Calculations on Ba4CaMn2O9 (P321) with r2SCAN+U yield a VB1–VB2 splitting in the spin channel of the VBM of 0.01 eV.